| Formula | Symmetry | Method | Result |
|---|---|---|---|
| orthorhombic V5MoCr6 | No. 65 | r2SCAN | site moments (Mo) -0.65 μB |
| rhombohedral Fe4CoGe2 | No. 166 | r2SCAN | site moments (Co) 1.20 μB; site moments (Ge) -0.05 μB |
| Li3Sc2US6 | C2/m | r2SCAN | site moments (Sc) 0.09 μB; site moments (U) 2.39 μB |
| FePd4Pt4 | I4/mmm | r2SCAN | site moments (Fe) 3.56 μB; site moments (Pd) 0.40 μB; site moments (Pt) 0.46 μB |
| cubic Hf3Al2N | No. 213 | r2SCAN | site moments (Hf) 0.05 μB |
| triclinic Rb2Ni(H2P2O7)2·2H2O | No. 2 | r2SCAN+U | site moments (Ni) 1.75 μB |
| monoclinic K3Na3FeCl8 | No. 12 | r2SCAN+U+rVV10 | site moments (Fe) 3.65 μB |
| hexagonal Sc10Sn3Bi3 | No. 189 | r2SCAN | site moments (Sn) -0.05 μB; site moments (Bi) -0.04 μB |
| Ni2Rh | Immm | r2SCAN | site moments (Ni) 0.92 μB; site moments (Rh) 0.93 μB |
| Ba2MnGaTe5 | Cmc21 | r2SCAN+rVV10 | site moments (Mn) 4.18 μB |
| cubic Fr2LiGdI6 | No. 225 | r2SCAN+rVV10 | site moments (Gd) 7.00 μB |
| NaPuAsO | P4/nmm | r2SCAN | site moments (Pu) 3.94 μB; site moments (As) -0.27 μB; site moments (O) -0.06 μB |
| tetragonal Fr2AgNiF6 | No. 139 | r2SCAN+U | site moments (Ag) -0.48 μB; site moments (Ni) 1.63 μB |
| trigonal YCr2O6 | No. 162 | r2SCAN+U | site moments (Cr) 1.60 μB; site moments (O) -0.14 μB |
| rhombohedral GdMn3V4O12 | No. 148 | r2SCAN+U | site moments (Gd) 6.97 μB; site moments (Mn) 3.65 μB |
| orthorhombic Rb2MnFeCl6 | No. 71 | r2SCAN+U+rVV10 | site moments (Mn) 4.43 μB; site moments (Fe) -3.57 μB |
| rhombohedral Rb2MgZn3F12 | No. 166 | r2SCAN | site moments (Zn) 0.23 μB |
| AgCoCr4Se8 | F-43m | r2SCAN | site moments (Ag) -0.04 μB; site moments (Co) -2.34 μB; site moments (Cr) 2.87 μB |
| monoclinic BaCaCrF7 | No. 14 | r2SCAN+U | site moments (Cr) 2.39 μB |
| rhombohedral Sc4MnGa3 | No. 166 | r2SCAN | site moments (Mn) 3.98 μB |
| orthorhombic VFe14Zn | No. 65 | r2SCAN | site moments (V) -1.86 μB; site moments (Zn) -0.08 μB |
| tetragonal Li6CrO5Br | No. 119 | r2SCAN+U | site moments (Cr) 0.78 μB |
| trigonal RbLiMn2I8 | No. 147 | r2SCAN+U+rVV10 | site moments (Mn) 4.36 μB |
| Cr2AlB6 | P6/mmm | r2SCAN | site moments (Cr) 1.79 μB |
| orthorhombic Ba4AlGe3 | No. 25 | r2SCAN | site moments (Al) 0.09 μB |
| A-site-ordered perovskite GdCu3Mn4O12 | - | r2SCAN+U | site moments (Gd) -6.92 μB; site moments (Cu) -0.67 μB; site moments (Mn) 2.88 μB; site moments (O) -0.09 μB |
| CsTl2UBr6 | P21/c | r2SCAN+U | site moments (U) 2.78 μB |
| tetragonal Fe3Co | No. 129 | r2SCAN | site moments (Co) 2.01 μB |
| orthorhombic C12H8Br2CoN4 | No. 58 | r2SCAN+rVV10 | site moments (Co) 2.51 μB; site moments (Br) 0.10 μB |
| WFe2 | Fd-3m | r2SCAN | site moments (W) 0.08 μB; site moments (Fe) 2.54 μB |
| tetragonal Mg2NiAg | No. 123 | r2SCAN | site moments (Ni) 0.29 μB |
| RaAgAmS3 | C2/m | r2SCAN+rVV10 | site moments (Am) 5.90 μB |